[rev-vdW-DF2] the reaction W((CH3)3CN)* → W(CH3C(CH2)(CH3)N)* + H* on W(110) (remark: the barrier may be too low, as DFT didn't follow the whole path): absolute value of the transition-state imaginary frequency, frozen slab = 868 cm^-1, q_ads(TS), net Bader charge = -1.09 e, zero-point energy contribution to the forward activation barrier = -0.13 eV
[optB88-vdW on rev-vdW-DF2 geometries] clean Au(111) single-crystal surface, ordered monolayer of the thiol C6H5F9S (R-SH → RS* + ½ H2, R = 1H,1H,2H,2H-perfluorohexyl), 2.75 molecules per nm², 1 per cell (remark: not checked against measurements; without the metal adatoms that real thiolates bind; without the herringbone reconstruction): monolayer formation energy per molecule from the uncoated substrate and the vapor (negative values favorable) = -1.22 eV
[rev-vdW-DF2] uncovered (110) face of molybdenum, band of the symmetric Ru-C stretch of CH2 bonded to C and Ru (one mode per cell) at the reacting site after the step Ru(dmbd)(CO)3 → Ru(dmbd)(CO)2* + CO* (dmbd = 2,3-dimethylbutadiene), 1.1 nm² cell (remark: not checked against measurements; the product may have lower forms): infrared band strength per cell for out-of-plane polarisation = 1.6 km/mol
[harmonic transition-state theory on RPBE//rev-vdW-DF2] NH₂_ads + O_ads → NH_ads + OH_ads on mixed Al/Cu-terminated θ-CuAl₂(101): common logarithm of the rate constant of the forward reaction in s⁻¹ per site, at 200 °C and unit coverages = -1.9, common logarithm of the rate constant of the forward reaction in s⁻¹ per site, at 300 °C and unit coverages = 0.6, common logarithm of the rate constant of the forward reaction in s⁻¹ per site, at 400 °C and unit coverages = 2.4, log10 k_b (s⁻¹ per site, unit coverages) at 300 °C = 4.1
[harmonic transition-state theory on rev-vdW-DF2] surface step H₂* + O* → OH* + H* over Si-terminated Mo₅Si₃(110) (remark: this method missed its lab check on barriers; DFT didn't follow the whole path): common logarithm of the rate constant of the forward reaction in s⁻¹ per site, at 200 °C and unit coverages = 0.1, common logarithm of the rate constant of the forward reaction in s⁻¹ per site, at 300 °C and unit coverages = 1.7, common logarithm of the rate constant of the forward reaction in s⁻¹ per site, at 400 °C and unit coverages = 2.8, log10 k_b (s⁻¹ per site, unit coverages) at 300 °C = 3.3
[r²SCAN+rVV10] interstitial H near the interface of amorphous Al2O3 on monolayer WSe2, 0.4 Å into the monolayer WSe2 from interface 2, bonded to 1 O at charge +1, bonded to 2 Al at charge -1 (remark: one site in one model; its depth differs with its charge; the same calculation in HSE06 missed its lab check): defect level (+1/-1) above the valence band edge of monolayer WSe₂ = 1.01 eV
[PBEsol at r²SCAN's lattice] zincblende gallium arsenide in F4̄3m, #216, B-for-Ga substitution neighboring a Cu-for-Ga substitution, charge -1, Cs symmetry, local vibrational mode: the 3rd highest of 3: harmonic vibrational frequency (64-site supercell, single k-point) = 467 cm^-1
[G0W0@ωB97X-D3(BJ)//ωB97X-D3(BJ)] gaseous NbPhCl4, name: tetrachloro(phenyl)niobium (remark: not checked against measurements): E_B of occupied level 1 (numbered from the HOMO, degenerate levels grouped) = 9.4 eV, E_B of occupied level 2 (numbered from the HOMO, degenerate levels grouped) = 9.6 eV, E_B of occupied level 3 (numbered from the HOMO, degenerate levels grouped) = 10.5 eV, E_B of occupied level 4 (numbered from the HOMO, degenerate levels grouped) = 11.2 eV, E_B of occupied level 5 (numbered from the HOMO, degenerate levels grouped) = 11.5 eV, E_B of occupied level 6 (numbered from the HOMO, degenerate levels grouped) = 11.8 eV
[r²SCAN+rVV10] β-ZrF₄(100) surface, ligand transfer F* + SiCl4 → Cl* + SiFCl3, which hands Cl to a top Zr atom (originally bonded to 6 F; already with 1 Cl in place of as many F), 1.54 nm² cell (remark: this method missed its lab check on barriers): intrinsic barrier from the adsorbed state = 0.86 eV, apparent activation barrier relative to the separated reactants = 0.31 eV, reverse activation barrier relative to the adsorbed products = 0.82 eV, overall energy barrier, desorption included (largest energy rise from any state to any later state) = 0.86 eV
[DFT (r2SCAN)] rutile MgF2 in P42/mnm, C on Mg's site (remark: the spin is unsure): no. of unpaired e⁻ (charge +2) = 0.0, no. of unpaired e⁻ (charge +1) = 1, no. of unpaired e⁻ (charge 0) = 0.0, no. of unpaired e⁻ (charge -1) = 1, no. of unpaired e⁻ (charge -2) = 2, local magnetic moment on the C atom in charge state +1, within its PAW sphere = 0.52 Bohr magnetons
[hybrid DFT (HSE06)] alpha-quartz silica, F-for-O substitution neighboring a Hf-for-Si substitution, charge 0, spin 1/2, about C1 symmetry, nucleus: F with 1 Hf at 1.99 Å and 1 Si at 2.18 Å, part of the defect, 2.18 Å from the atom with the most spin (remark: this charge is never the stable one; in a test radical the isotropic part was over 25% off the all-electron value): ¹⁹F isotropic hyperfine interaction A_iso = 527 MHz, axial component b of the fluorine-19 hyperfine interaction (A∥ = a_iso + 2b) = 203 MHz
[r²SCAN with half a core hole] In-Ga-Zn oxide (amorphous, 2:3:1 metal atomic ratio), O atom (of a hydroxyl; neighbours In at 2.20 Å (which has 6 O), In at 2.22 Å (6 O); H at 0.974 Å; 0.97 Å from the defect) at interstitial H (charge +1; as a hydroxyl; nearest metals Ga at 2.6 Å, In at 2.7 Å, In at 2.7 Å, Zn at 3.2 Å and Ga at 3.2 Å), 1 eV broadening, energy scale calibrated to ZnO's measured peak (remark: not checked against measurements; a learned potential made the glass; includes a lasting rearrangement of the glass): absolute height of the 1st of 2 peaks in the oxygen K-edge absorption spectrum = 0.74 Mb, X-ray absorption cross-section σ at the 2nd of 2 O K-edge peaks = 1.27 Mb